Simulation summary

Sn2ZnO3 [Pmmn] by LDA (remark: without LO-TO splitting) → highest optical phonon frequency at Γ 563 cm⁻¹
Ga$_2$GeSe [#122] by PET-OMAD-S (machine-learned potential) (remark: without LO-TO splitting) → highest optical phonon frequency at Γ 287 cm⁻¹
Sc$_4$Co$_2$Cu [#166] by MACE-MPA-0 (machine-learned potential) (remark: without LO-TO splitting) → highest optical phonon frequency at Γ 199 cm⁻¹
GaSn$_2$Sb [#122] by MACE-MPA-0 (machine-learned potential) (remark: without LO-TO splitting) → highest optical phonon frequency at Γ 196 cm⁻¹
SrLa5In4 [P4/mmm] by PBEsol (remark: without LO-TO splitting) → highest optical phonon frequency at Γ 114 cm⁻¹
Ta$_8$Ag [#139] by EAM (force field) (remark: without LO-TO splitting) → highest optical phonon frequency at Γ 160 cm⁻¹
YRh$_2$Sn [#139] by MACE-MPA-0 (machine-learned potential) (remark: doubtful: it relaxed to a cell whose proportions differ from the given one's by over 8%; without LO-TO splitting) → highest optical phonon frequency at Γ 180 cm⁻¹
CaMg5Ag2 [Immm] by PBEsol (remark: without LO-TO splitting) → highest optical phonon frequency at Γ 271 cm⁻¹
AgIn$_5$ [#123] by SevenNet-l3i5 (machine-learned potential) (remark: without LO-TO splitting) → highest optical phonon frequency at Γ 95 cm⁻¹
TaPd$_8$ [#139] by EAM (force field) (remark: without LO-TO splitting) → highest optical phonon frequency at Γ 182 cm⁻¹
Sr$_4$Mg$_5$La [#123] by PET-OMat-S (machine-learned potential) (remark: without LO-TO splitting) → highest optical phonon frequency at Γ 172 cm⁻¹
LaIrGeN [#129] by SevenNet-l3i5 (machine-learned potential) (remark: without LO-TO splitting) → highest optical phonon frequency at Γ 556 cm⁻¹
In3PAs2 [P-3m1] by MACE-MPA-0 (machine-learned potential) (remark: without LO-TO splitting) → highest optical phonon frequency at Γ 186 cm⁻¹
Sr2TaO4 [I4/mmm] by PBEsol (remark: without LO-TO splitting) → highest optical phonon frequency at Γ 650 cm⁻¹
AlTiSiN [#186] by MACE-MPA-0 (machine-learned potential) (remark: doubtful: it relaxed to a cell whose proportions differ from the given one's by over 8%; without LO-TO splitting) → highest optical phonon frequency at Γ 465 cm⁻¹
SrZrPd2 [P4/mmm] by PBEsol (remark: without LO-TO splitting) → highest optical phonon frequency at Γ 181 cm⁻¹
MoSn$_2$O$_6$ [#136] by MACE-MPA-0 (machine-learned potential) (remark: without LO-TO splitting) → highest optical phonon frequency at Γ 690 cm⁻¹
Cu2HgGeSTe3 [Cm] by PET-MAD-S 1.6 (machine-learned potential) (remark: without LO-TO splitting) → highest optical phonon frequency at Γ 308 cm⁻¹
Pt7Ni4 [P-1] by SevenNet-0 (machine-learned potential) (remark: without LO-TO splitting) → highest optical phonon frequency at Γ 197 cm⁻¹
ordered Cd$_{0.75}$Zn$_{0.25}$S$_{0.25}$Te$_{0.75}$ [#160] by MACE-MPA-0 (machine-learned potential) (remark: without LO-TO splitting) → highest optical phonon frequency at Γ 249 cm⁻¹
TiSnTaS$_6$ [#8] by rVV10 (remark: without LO-TO splitting) → highest optical phonon frequency at Γ 353 cm⁻¹
Ni$_2$Au$_3$CuSn$_6$ [#162] by SevenNet-0 (machine-learned potential) (remark: without LO-TO splitting) → highest optical phonon frequency at Γ 203 cm⁻¹
BeCd$_2$SeTe$_2$ [#119] by PBEsol (remark: without LO-TO splitting) → highest optical phonon frequency at Γ 446 cm⁻¹
Ag$_4$Al [#87] by EAM (force field) (remark: without LO-TO splitting) → highest optical phonon frequency at Γ 228 cm⁻¹
BaMnWO$_6$ [#149] by PBEsol (remark: without LO-TO splitting) → highest optical phonon frequency at Γ 782 cm⁻¹
MgScZr [#107] by PET-OMat-S (machine-learned potential) (remark: without LO-TO splitting) → highest optical phonon frequency at Γ 229 cm⁻¹
Sb2OSSe [C2/m] by MACE-MPA-0+D3(BJ) (machine-learned potential) (remark: without LO-TO splitting) → highest optical phonon frequency at Γ 536 cm⁻¹
Ag$_5$F$_4$Br [#87] by PET-MAD-S 1.6 (machine-learned potential) (remark: without LO-TO splitting) → highest optical phonon frequency at Γ 281 cm⁻¹
RbCrSe$_2$ [#164] by SevenNet-0 (machine-learned potential) (remark: without LO-TO splitting) → highest optical phonon frequency at Γ 227 cm⁻¹
Co$_3$Cu$_4$ [#107] by PBEsol (remark: without LO-TO splitting) → highest optical phonon frequency at Γ 276 cm⁻¹
RuPdAs [F-43m] by PBEsol (remark: without LO-TO splitting) → highest optical phonon frequency at Γ 249 cm⁻¹
La2C2O [C2/c] by SevenNet-l3i5 (machine-learned potential) (remark: without LO-TO splitting) → highest optical phonon frequency at Γ 1416 cm⁻¹